DFT results

Compound	Space group	System	Theory	m_e* [m0]
AlB2N3	Cmc21	+0.8% biaxial strain in the (010) plane	DFT-r2SCAN	0.86